Simulation summary

r2SCAN meta-GGA gives orthorhombic YZrAg (Cmcm) a NN Zr–Ag separation of 2.95 Å and a NN Y–Ag separation of 3.09 Å.

r2SCAN meta-GGA predicts that tetragonal Zr2NbIr (P4/mmm) has a NN Zr–Ir separation of 2.89 Å and a NN Zr–Nb separation of 2.89 Å.